Compound	Symmetry	System	Method	Remark	Result
Sb at the Σ19 (116)[1-10] symmetric tilt grain boundary in bcc Mo	-	one impurity atom per 0.61 nm²	RPBE	only its sign in r2SCAN was checked against measurements	Δ(2γ_int) per solute atom in the Rice-Wang model, solute at its most stable site on either fracture surface (negative = embrittling) -2.08 eV
α-quartz SiO2	P3221	vacancy of Si next to interstitial H, net spin 0 μB at charge -1 and 1 μB at charge -2	HSE06	a lower electronic state was found; one charge is never the lowest (negative U); one vibration describes it poorly; such barriers missed their lab check, and real ones can be far lower	classical barrier for electron capture at charge state -1 (configuration-coordinate diagram) 0.16 eV
magnesium aluminium oxide spinel	Fd-3m, cubic	Mn-for-Mg substitution (MnMg)	r2SCAN with HSE06 band edges	this method missed its lab check on levels	zero-phonon line energy E_ZPL for capture of an electron by the defect with charge +1 4.76 eV; reorganization energy for electron capture by the q = +1 defect 1.45 eV; mean phonon energy of the q → q − 1 electron-capture transition with q = +1 85 meV; lower bound on the HR factor for electron capture at charge +1 17.0; classical barrier for nonradiative electron capture in the +1 charge state 1.89 eV; FWHM at 300 K of the luminescence from electron capture by a centre of charge +1 0.86 eV
hcp Ru (20-21)[1-210] symmetric tilt grain boundary containing In	-	one impurity atom per 0.72 nm²	PBEsol	only its sign in r2SCAN was checked against measurements	Δ(2γ_int) per solute atom in the Rice-Wang model, solute at its most stable site on either fracture surface (negative = embrittling) -1.62 eV
amorphous Si3N4 with 4.3 F and 4.3 NH per nm²	-	etch step (*N)2SiF2 + H(g) → (*N)SiF2• + *NH (H• breaking the Si-N back bond, from the N side; once the site has reacted with 1 HF), at a site with one Si that starts bonded to F at 1.58, F at 1.58, N at 1.72 and N at 1.74 Å, whose 1.74 Å bond breaks, 1.16 nm² cell	RPBE//r2SCAN+rVV10	not checked against measurements; one patch of a glass that a learned potential made; one site of one small amorphous model; the surface is metastable, as it has a lower form	ΔE_ads prior to reaction (< 0 when bound) 0.08 eV; product energy relative to the separated reactants at the best site found -0.64 eV
wurtzite AlN	P63mc	Ca on Al's site next to Ca on Al's site, charge -1, spin 1/2, about Cs symmetry, nucleus: N with 2 Al at 1.84 Å and 2 Ca at 2.21 to 2.27 Å, with the most spin	HSE06	-	isotropic part of the nitrogen-14 hyperfine tensor 17.3 MHz; ¹⁴N anisotropic hyperfine constant b (A∥ = a + 2b) 36.0 MHz; e²Qq/h (¹⁴N) 6.06 MHz; asymmetry parameter η 0.33; Voronoi spin population of the atom 0.784 electrons; atomic s spin population ρ_s (PAW sphere) 0.016 electrons
Pca2_1 HfO2 (011) slab in vacuum (8 cation layers)	-	4 adsorbed H2O per face in a 37 Å² cell, negative face given 1 H⁺ taken from the positive face, polar direction c	one-shot HSE06 on r2SCAN+rVV10 orbitals and geometries	this method missed its lab check; some molecules are loosely bound and turn easily; sensitive to the arrangement of H; the k-mesh can miss a band edge	IP (bulk VBM, P⁻ surface) 7.06 eV
amorphous mixed oxide of indium, gallium and zinc in the atomic proportions 1:1:4	-	O atom (bonded to 1 In, 1 Ga and 1 Zn; 3.84 Å from the defect) at interstitial H (charge -1; as H on metal; nearest metals Zn at 1.6 Å, Zn at 1.8 Å, Zn at 2.7 Å, Zn at 3.0 Å and Ga at 3.1 Å)	r2SCAN	not checked against measurements; a learned potential made the glass; usually not the lowest form at this charge; without the cell's charged background, about 0.2 eV higher per unit of positive charge; with the core hole its sign may differ	O 1s XPS binding energy shift (initial-state approximation) referenced to the mean of all O sites in the defect-free film -0.50 eV; O 1s BE shift (initial state only, same atom, defective minus pristine) 0.10 eV